Q: What does DFT-PBEsol give for Ga5AlN6 (P31m)?
A: The calculated smallest direct gap is 2.248 eV.

Q: What does DFT (r2SCAN) give for a film with its surfaces parallel to the (110) planes of CsI (about 10 Å thick, with K for the outermost Cs)?
A: The ionization energy is 5.5 eV.